Simulation summary

Formula, System, Functional, Remark, Result
CHCHNH2 adsorbed on Ni/Si-terminated NiSi(010) (axes b < a < c), -, rev-vdW-DF2, -, nearest surface Si distance from adsorbate C 1.87 Å; nearest surface Ni distance from adsorbate C 2.07 Å; nearest surface Si distance from adsorbate N 2.00 Å; d_max(C-H) within the adsorbate 1.11 Å; d(C–C) in the adsorbate 1.50 Å; r(C–N) within the adsorbate 1.56 Å
cyclo[CH(CH3)CH2CH2CH2CH2] adsorbed on Ir(100), -, optB88-vdW//rev-vdW-DF2, the same calculation in rev-vdW-DF2 missed its lab check, adsorption energy E_ads (negative = bound) -0.92 eV; formation energy w.r.t. CH₄(g) + H₂(g) 3.11 eV
a-InZnO (In:Zn = 1:5), "Zn atom (bonded to 5 O; to 4 O without the defect; 3.70 Å from the defect) at an O vacancy with one H 2.6 Å away (charge +1; as H on metal; the missing O was bonded to 1 In and 3 Zn; the metals nearest to the vacant site are Zn at 2.4 Å, Zn at 2.6 Å, Zn at 2.7 Å, In at 2.9 Å and Zn at 3.1 Å)", r²SCAN, "not checked against measurements; a learned potential made the glass; includes a lasting rearrangement of the glass; without the cell's charged background, about 0.2 eV higher per unit of positive charge; with the core hole its sign may differ", "Zn 1s binding energy shift in the initial-state approximation, relative to the Zn mean in the pristine film -0.14 eV; initial-state Zn 1s core-level binding energy shift relative to the same atom in the defect-free structure -0.02 eV"
the reaction O2* → 2 O* on Si-terminated HfSi(210) (axes b < c < a), -, rev-vdW-DF2, not checked against measurements, ΔE of reaction with adsorbates at infinite separation -5.53 eV